Simulation summary

Crystal  Symmetry  Method  Result
Rb2ZnAsH  P21/m  r2SCAN+rVV10 shifted to the HSE06 gap  static index of refraction (electronic only) 2.30; clamped-ion dielectric permittivity ε(∞) 5.30; refractive index n (λ = 589 nm) 2.67; zero-frequency electronic birefringence Δn(0) 0.486; birefringence value (Δn) at λ = 589 nm 0.849; E_onset (direct absorption, α = 1/μm) 2.49 eV
PdO2  Pnnm  r2SCAN shifted to the HSE06 gap  static index of refraction (electronic only) 3.84; clamped-ion dielectric permittivity ε(∞) 14.7; refractive index n (λ = 589 nm) 7.85; zero-frequency electronic birefringence Δn(0) 0.140; birefringence value (Δn) at λ = 589 nm 0.914; E_onset (direct absorption, α = 1/μm) 1.87 eV
SrPb3Se4  I4/mmm  r2SCAN shifted to the HSE06 gap with spin–orbit coupling  static index of refraction (electronic only) 4.00; clamped-ion dielectric permittivity ε(∞) 16.0; refractive index n (λ = 589 nm) 4.58; zero-frequency electronic birefringence Δn(0) 0.322; birefringence value (Δn) at λ = 589 nm 0.393; E_onset (direct absorption, α = 1/μm) 0.48 eV
Na2YNpO6  P21/c  r2SCAN shifted to the HSE06 gap  static index of refraction (electronic only) 2.03; clamped-ion dielectric permittivity ε(∞) 4.13; refractive index n (λ = 589 nm) 2.11; zero-frequency electronic birefringence Δn(0) 0.005; birefringence value (Δn) at λ = 589 nm 0.005; Abbe number 18
Rb2KInF6  P21/c  r2SCAN shifted to the HSE06 gap  static index of refraction (electronic only) 1.42; clamped-ion dielectric permittivity ε(∞) 2.03; refractive index n (λ = 589 nm) 1.43; zero-frequency electronic birefringence Δn(0) 0.001; birefringence value (Δn) at λ = 589 nm 0.001; Abbe number 93
Mn3Cr2V(PO4)6  P1  r2SCAN+U shifted to the HSE06 gap  static index of refraction (electronic only) 2.04; clamped-ion dielectric permittivity ε(∞) 4.14; refractive index n (λ = 589 nm) 2.00; zero-frequency electronic birefringence Δn(0) 0.036; birefringence value (Δn) at λ = 589 nm 0.140; E_onset (direct absorption, α = 1/μm) 1.44 eV
Na2MnSnSe4  I-4  r2SCAN+rVV10 shifted to the HSE06 gap  static index of refraction (electronic only) 2.29; clamped-ion dielectric permittivity ε(∞) 5.24; refractive index n (λ = 589 nm) 2.53; zero-frequency electronic birefringence Δn(0) 0.098; birefringence value (Δn) at λ = 589 nm 0.048; E_onset (direct absorption, α = 1/μm) 2.28 eV
RbPdPS4  I4/mcm  r2SCAN+rVV10 shifted to the HSE06 gap  static index of refraction (electronic only) 2.09; clamped-ion dielectric permittivity ε(∞) 4.37; refractive index n (λ = 589 nm) 2.20; zero-frequency electronic birefringence Δn(0) 0.441; birefringence value (Δn) at λ = 589 nm 0.570; E_onset (direct absorption, α = 1/μm) 3.21 eV
LuAcS3  Cmcm  r2SCAN shifted to the HSE06 gap  static index of refraction (electronic only) 2.45; clamped-ion dielectric permittivity ε(∞) 6.02; refractive index n (λ = 589 nm) 2.59; zero-frequency electronic birefringence Δn(0) 0.046; birefringence value (Δn) at λ = 589 nm 0.063; E_onset (direct absorption, α = 1/μm) 2.83 eV
CsPaSe2Cl  P21/m  r2SCAN+rVV10 shifted to the HSE06 gap  static index of refraction (electronic only) 2.02; clamped-ion dielectric permittivity ε(∞) 4.10; refractive index n (λ = 589 nm) 2.12; zero-frequency electronic birefringence Δn(0) 0.215; birefringence value (Δn) at λ = 589 nm 0.267; E_onset (direct absorption, α = 1/μm) 2.43 eV
Ho3GaS6  Cmc21  r2SCAN shifted to the HSE06 gap  static index of refraction (electronic only) 2.43; clamped-ion dielectric permittivity ε(∞) 5.90; refractive index n (λ = 589 nm) 2.55; zero-frequency electronic birefringence Δn(0) 0.051; birefringence value (Δn) at λ = 589 nm 0.059; Abbe number 15
Zn3GaB6PO12  R3m  r2SCAN shifted to the HSE06 gap  static index of refraction (electronic only) 1.84; clamped-ion dielectric permittivity ε(∞) 3.40; refractive index n (λ = 589 nm) 1.87; zero-frequency electronic birefringence Δn(0) 0.023; birefringence value (Δn) at λ = 589 nm 0.026; Abbe number 46